First-principles data

Q: What does DFT-LDA give for Au replacing Ge in GeSb2STe3 in R3m, No. 160 (substituted fraction x = 1/4)?
A: The calculated largest Eg near the Fermi energy is 0.214 eV and the calculated energy gap between occupied and unoccupied states is 0.000 eV.